Simulation summary

r2SCAN+D3(BJ)-ATM+SOC predicts that YAgS2 (001) (space group C2/m) (12.2 Å thin film) has a theoretical band gap of 1.2 eV. DFT-PBEsol predicts that LiSeAsS (010) (space group Cm) (7.9 Å thin film) has a mean distance to the nearest neighbour of 2.338 Å, a distance between the film's outermost nuclei of 5.289 Å and a shortest distance between two atoms of 2.178 Å.